Computed values

rev-vdW-DF2 gives solid Ti2(thd)2(OiPr)6 (molecular crystal, space group P-1, Z = 1 per primitive cell, hypothetical packing taken from the Hf analogue, ordered model of a disordered crystal) (remark: this method missed its lab check on differences between like compounds; melting and decomposition are ignored; this method overstates metal-organics' vapor pressures, on average over tenfold; a very soft mode may overstate the entropy and pressure; this functional's sublimation energies depend on the pseudopotentials) a log10 of the vapor pressure in Pa (25 °C) of -7.0, a log10 of the vapor pressure in Pa (125 °C) of 0.1, a log10 of the vapor pressure in Pa (175 °C) of 2.5, a log10 of the vapor pressure in Pa (225 °C) of 4.4 and a sublimation temperature at a vapor pressure of 1 Torr of 439 K.